## Fe5Si3 (space group P63/mcm), (10-10) surface
r²SCAN results
workfunction: 4.9 eV